Formula; Space group; System; Theory; Remark; Result
clean m-HfO2(001); -; "F atom (bonded to C, and to Hf of the surface; F-C 1.48 Å, F-surface Hf 2.35 Å) of intact adsorbed hexafluorobutadiene, surface coverage 0.95 nm⁻²"; HSE06 ΔSCF on r2SCAN+rVV10 geometries; "not checked against measurements; the surface is metastable, as it has a lower form; at best metastable, as a reacted form is lower; a bond of the surface opens"; core-level F 1s binding-energy shift (relative to F bonded to C in gaseous C4F6, 1.31 Å from its heavy neighbour) -2.40 eV
HfSiO4; I41/amd; P on Si's site next to interstitial H, charge -1, spin 1/2, about C1 symmetry, nucleus: Hf with 8 O at 2.09 to 2.33 Å, 3.76 Å from the atom with the most spin; r2SCAN on HSE06 geometries; "this charge is never the stable one; the isotropic part lacks core polarization"; "isotropic ¹⁷⁷Hf hyperfine coupling a 9.20 MHz; axial ¹⁷⁷Hf hyperfine coupling b (A∥ = a + 2b) 1.40 MHz"
α-cristobalite SiO2(101) with 4.9 NH2 per nm²; -; etch step (*O)3Si(NH2) + HF(g) + HF(g) → (*O)3SiF + HF(g) + NH3(g) (HF replacing NH2, with a second HF as the proton's relay), 1.63 nm² cell; r2SCAN+rVV10; the surface is metastable, as it has a lower form; "zero-point correction to the activation barrier (from the adsorbed state) 0.06 eV; zero-point correction to the transition-state energy (relative to the separated reactants) 0.22 eV; zero-point correction to the co-adsorption energy of both molecules before reaction 0.16 eV; zero-point correction to the reaction energy (from the separated reactants to the separated products) 0.04 eV"
the reaction Rh(hfac)(CO)2* → Rh(CO)2* + hfac* on Rh(111) precovered with 10.2 Si per nm²; -; 1.57 nm² cell, hfac: hexafluoroacetylacetonate; harmonic transition-state theory on optB88-vdW//rev-vdW-DF2; "the same calculation in rev-vdW-DF2 missed its lab check on clean surfaces' barriers; the surface itself rearranges; may be too fast, as any rise to the separated fragments isn't counted"; "log10 of the forward rate constant in s⁻¹ (200 °C) 10.2; log10 of the forward rate constant in s⁻¹ (300 °C) 10.7; log10 of the forward rate constant in s⁻¹ (400 °C) 11.1"
F adatom on F-precovered (16.9 per nm²), Si-terminated tetragonal WSi2(112); -; periodic surface cell of 1.24 square nanometres; rev-vdW-DF2; "the surface itself rearranges; the layer rearranges into a lower form than its reference; the layer has a lower arrangement that the search missed; may include a further rebuilding of the surface"; "net Bader charge on the adsorbate -0.82 e; work function change on adsorption -0.15 eV; highest harmonic wavenumber of the adsorbate 704 cm-1"
SiO2 on InGaZnO4 (both amorphous, model 2); -; "In atom (bonded to 6 O at 2.07 to 2.38 Å; 3.4 Å from the defect's centre; 0.1 Å into the amorphous InGaZnO4 from the interface) at an O vacancy with added H and F (charge +2; 0.9 Å into the amorphous InGaZnO4 from the interface) in a stack"; PBEsol ΔSCF on HSE06 geometries; "atoms' shifts narrowly missed their lab check; one small model of the interface"; "core-level In 3d binding-energy shift (relative to the mean line inside the amorphous InGaZnO4 without the defect) 0.68 eV; initial-state part of the In 3d shift (relative to the mean line inside the amorphous InGaZnO4 without the defect) 0.48 eV; final-state (screening) part of the In 3d shift (relative to the mean line inside the amorphous InGaZnO4 without the defect) 0.20 eV"
rock-salt-structured CaO with Ca-site Mg substitution (4 in 16 f.u.); -; stress-free SQS, one configuration, sp. gr. Cm, pseudocubic c ≥ b ≥ a; r2SCAN+rVV10; not checked against measurements; "lattice constant a 4.642 Å; lattice constant b 4.642 Å; lattice constant c 4.671 Å; volume per formula unit 25.17 Å³; largest deviation of a cell angle from 90° 0.1 degrees"
1T-HfS2; -; substitutional Cd on the Hf site; DFT-HSE06; -; "distance from the Cd atom to its nearest neighbour, S (charge 0) 2.47 Å; displacement of the Cd atom from the lattice site (charge 0) 0.57 Å; distance from the Cd atom to its nearest neighbour, S (charge -1) 2.61 Å; displacement of the Cd atom from the lattice site (charge -1) 0.00 Å; distance from the Cd atom to its nearest neighbour, S (charge -2) 2.67 Å; displacement of the Cd atom from the lattice site (charge -2) 0.01 Å"
bare (100)-oriented copper surface; -; "Co atom (in C6H5CoO; bonded to 6 C, and to 4 Cu of the surface) of the adsorbed product of the step CoCp(CO)2 → Co(C5H5)(CO)* + CO*, surface coverage 0.99 nm⁻²"; r2SCAN on r2SCAN+rVV10 geometries; the product may have lower forms; "Bader charge of Co (ground state) 0.39 e; Bader charge of Co (with the core hole, counting its charge) 0.29 e; adsorbate's gain of Bader electrons with the core hole (which overstates the charge transfer) 0.96"
interstitial oxygen near the interface of a HfO2/SiO2 stack on Si0.75Ge0.25(001) strained to the Si lattice; -; 0.0 Å into the Si0.75Ge0.25 from interface 1, the upper (001) face of Si0.75Ge0.25 against SiO2, bonded to 2 Si at charge 0, bonded to 2 Si at charge -2; DFT-HSE06; "one site in one model; its rebonding leaves an atom further out short of a bond"; "net spin moment (charge state -1) 1 μB; length of the O atom's shortest bond, to Si (charge state -1) 1.629 Å; intrinsic atomic orbital (IAO) charge of the O atom (charge state -1) -0.96 e; largest Hirshfeld spin of one atom, on Ge (charge state -1) 0.34 μB"
layered hexagonal (held flat) Al0.75Sc0.25N with Si on 6.25% of the cation sites and compensating vacancies on 2.08% of the cation sites; -; clamped to the wurtzite phase's (0001) plane at 0% biaxial strain, one quasi-random Al32Sc12Si3N48 cell; r2SCAN+rVV10; -; "effective coordination number of N 3.4; mean bond length of N 1.869 Å"
5-layer stack of BN in Ab Bc Ca Bc Ab stacking; -; site letters run upward through the stack, cations lowercase and anions uppercase; rev-vdW-DF2; "not checked against measurements; this method probably binds layers somewhat too strongly"; interlayer binding energy (per interface) 21.30 meV/Å²
interstitial chlorine in amorphous gallium zinc oxide (Ga:Zn = 1:1); -; site-averaged; DD-PBE0; "a learned potential made the glass; not checked against measurements; a lower hop is often missed; one hop doesn't show how mobile it is"; lowest single-hop barrier (charge -1, Cl moves to another place) 1.34 eV
rhombohedral LiNbO3; R3c, No. 161; F interstitial; DD-RSH-CAM; "the guest may have taken a host atom's site; this charge state isn't settled"; "distance from the F atom to its nearest neighbour, Nb (charge +3) 2.07 Å; distance from the F atom to its nearest neighbour, Li (charge +2) 2.15 Å; distance from the F atom to its nearest neighbour, Li (charge +1) 2.08 Å"
zinc-blende InP; F-43m; S on P's site next to interstitial H, charge 0, C3v symmetry; PBEsol at r2SCAN's lattice; the structure may be metastable in r2SCAN; "bond length H-In (at the defect, 64-site cell, one k-point) 1.888 Å; mean distance from S to 3 In neighbours (for the defect's S, 64-site cell, one k-point) 2.581 Å"
gas-phase dissociative ionization e⁻ + BMe2(dmae) → BMe(dmae) + CH3⁺ + 2 e⁻; -; dmae: 2-dimethylaminoethoxo; CCSD(T)//ωB97X-D3(BJ); not checked against measurements; thermochemical threshold energy at 0 K 13.92 eV
Ge in place of one Si atom in the top plane of the Si/Ti-terminated TiSi(210) surface; -; axes b < c < a; RPBE on rescaled rev-vdW-DF2 geometries; the same calculation in rev-vdW-DF2 missed its lab check on pure metals; "substitution energy (Ge taken from solid Ge, Si returned to solid Si) -0.13 eV; segregation energy (from the like site 5.0 Å deep, negative if this site is favored) -0.59 eV"
polar orthorhombic (Pca21) HfO2 with Lu on 6.25% of the cation sites and compensating vacancies on 1.56% of the O sites; -; Hf30Lu2O63 SQS (one configuration), (111) film, in-plane strain +2% biaxial, single domain, long axis labelled 1, polarization axis labelled 3 with its sense taken from the fluorite parent; DFT (LDA); not checked against measurements; "elastic constant C11 352 GPa; elastic constant C22 388 GPa; elastic constant C33 387 GPa; elastic constant C23 124 GPa; elastic constant C13 106 GPa; elastic constant C12 135 GPa"
c-In2O3; -; Zn–H complex (Zn_{In}–H_{i}), ground-state structure at each charge state q; DD-r2SCAN; not checked against measurements; "relaxation volume (charge +1, Fermi level at the valence band top) 0.6 Å³; relaxation volume (charge +1, Fermi level at the conduction band bottom) 6.3 Å³"
subsurface interstitial F under the Al-terminated NiAl(100) surface; -; the most weakly bound atom of an adsorbed layer of 10.6 F atoms/nm² (7 per cell), with the others left on the surface, most stable site up to 2.15 Å deep; r2SCAN+rVV10 on rescaled rev-vdW-DF2 geometries; "the same calculation in rev-vdW-DF2 missed its lab check on pure metals; reference state: metastable, as a structure with a displaced host atom lies lower"; energy relative to F on the surface 2.07 eV
Si_C near the 4H-SiC(1-100)/SiO2 interface; -; 0.7 Å inside the 4H-SiC as measured from interface 1, site with 4 bonds to Si; DFT-HSE06; "one site in one model; one charge is only metastable; includes a wider rearrangement of the stack; this method missed its lab check"; "transition level above valence band of 4H-SiC (+4/+3) -0.38 eV; transition level below conduction band of 4H-SiC (+4/+3) 3.51 eV; transition level above valence band of amorphous SiO2 (+4/+3) 1.77 eV; transition level below conduction band of amorphous SiO2 (+4/+3) 5.70 eV; transition level above valence band of 4H-SiC (+3/+2) -0.27 eV; transition level below conduction band of 4H-SiC (+3/+2) 3.40 eV"
HfO2 in the antipolar Pbca structure, dual-substituted on the cation sublattice with 6.25% Sr and 12.5% Nb; -; 0 GPa, Hf26Nb4Sr2O64 quasirandom supercell, single configuration; r2SCAN+rVV10; -; "mean Bader charge of Nb 2.87 e; mean Bader charge of Hf 2.73 e; mean Bader charge of Sr 1.58 e; mean Bader charge of O -1.34 e"
H-terminated Si0.5Ge0.5(100)-(2×1) with one H per dimer atom; -; etch step (*Ge)(*Si)(*SiH)GeH + HCl(g) → (*Si)(*SiH)GeHCl + *GeH (HCl breaking the Ge-Ge back bond), at the reacting Ge, whose initial neighbours H, Si, Si and Ge sit at 1.54, 2.40, 2.46 and 2.44 Å, with cleavage of the 2.44 Å bond, lateral cell area 1.22 nm²; rev-vdW-DF2//r2SCAN+rVV10; "not checked against measurements; one random arrangement of the alloy"; "adsorption energy before reaction (negative if bound) -0.21 eV; reaction energy (from the separated reactants to the product) 0.26 eV"
regular aluminum–oxygen bond near the interface of Al2O3 on As-terminated In0.5Ga0.5As(001); -; 1.0 Å into the amorphous Al2O3 from interface 1, the upper As-terminated (001) face of In0.5Ga0.5As against Al2O3, total charge 0, reaction: Al-O + HCl → Al-Cl + H-O; RPBE; "one path at one site in one model; the bonds that change differ from those named; an end point may not be fully relaxed; the path dips below its start; not checked against measurements"; energy of the initial state relative to the neutral site alone and HCl in the gas 1.57 eV
zinc-blende GaAs; F-43m; Ga on As's site next to Te on As's site, charge 0, spin 1/2, about Cs symmetry, nucleus: Ga with 3 As at 2.45 to 2.47 Å and 1 Ga at 2.56 Å, 2.56 Å from the atom with the most spin; PBEsol on HSE06 geometries; -; net spin on the atom (in its Voronoi cell) 0.171 electrons
amorphous indium gallium oxide with an atomic In:Ga ratio of 1:2; -; "Ga atom (bonded to 5 O; to 4 O without the defect; 3.08 Å from the defect) at an O vacancy (charge +2; the missing O was bonded to 2 Ga; nearest metals Ga at 1.9 Å, Ga at 2.7 Å, Ga at 2.8 Å, In at 2.8 Å and Ga at 3.1 Å)"; HSE06 on r2SCAN geometries; "such values missed their lab check; a learned potential made the glass"; quadrupole coupling C_Q of ⁷¹Ga -9.5 MHz
AlN(10-10), otherwise clean; -; "reaction NH3(g) + C2H5* → NH2* + C2H6(g) (exchange with a surface group; the molecule's H atom bonds to the surface group's C atom, and the rest of the molecule stays on the surface) at a surface Al atom, hydrogen attached to an adjacent nitrogen atom, in-plane cell area 1.23 nm²"; RPBE//r2SCAN+rVV10; not checked against measurements; "adsorption energy before reaction (negative if bound) -1.41 eV; reaction energy (from the separated reactants to the separated products) -1.32 eV; reaction energy (from the separated reactants to the adsorbed products, before desorption) -1.17 eV; desorption energy of the gaseous product -0.16 eV"
the reaction Ir(hfac)(CO)2* → Ir(hfac)(CO)* + CO* on Ir(111) precovered with 5.6 NH per nm²; -; 1.61 nm² cell, hfac: hexafluoroacetylacetonate; r2SCAN+rVV10//rev-vdW-DF2; "the same calculation in rev-vdW-DF2 missed its lab check on clean surfaces' barriers; the layer rearranges into a lower form than its reference; the layer has a lower arrangement that the search missed; the barrier may be too high, as the path starts above the reactants' lowest state; counts from the reactant's rearranged layer; the top may be too high, as its layer is in a higher form than the reactant's; the search may have missed a lower arrangement of the layer"; activation barrier from the adsorbed reactant 0.83 eV
(2×1) O overlayer of 0.5 ML coverage on Mo(110), O in threefold hollows; -; one impact of a neutral 50 eV Ar atom, at normal incidence onto a 0 K slab, aimed 0.1 Å from the highest Mo, flight line 1.77 Å from O (height 1.1 Å above the top) and 1.78 Å from O (height 1.1 Å above the top); r2SCAN molecular dynamics; one trajectory, not a mean; "greatest depth of the Ar (below the host's highest atom, negative above it) -1.23 Å; closest approach of the projectile to any Mo atom 1.37 Å; closest approach of the projectile to any O atom 1.95 Å; greatest recoil energy of any of the slab's Mo atoms 29.49 eV; greatest recoil energy of any of the slab's O atoms 2.13 eV"
lithium in place of an titanium atom in amorphous Ti42C17N41; -; site-averaged; RPBE on r2SCAN geometries; "not checked against measurements; a learned potential made the glass; only 1 site gave a value; sites were chosen for an easy hop of the host's atom"; "binding energy to a neighbouring Ti vacancy (positive if they attract) 0.38 eV; activation energy of the vacancy hop relative to Ti's own (barrier difference less binding) -1.22 eV"
Cd(C2H3O2)(H2O)6+ + C2H3O2- = Cd(C2H3O2)2(H2O)3 + 3 H2O (in aqueous solution); -; ligand, in any protonation state: acetate; r2SCAN-D4/SMD//B3LYP-D4 with no outer waters; "the same calculation in ωB97M-V/SMD missed its lab check; the method's mean absolute error on like measurements is 10.1 log units"; log10 of the binding constant at 25 °C 9.2
interstitial P in amorphous W36Si14N50; -; geometry-optimized from the largest cavities, site average; PBEsol on r2SCAN geometries; "not checked against measurements; a learned potential made the glass; the glass settled further at some sites"; solution energy (against bulk P) -0.07 eV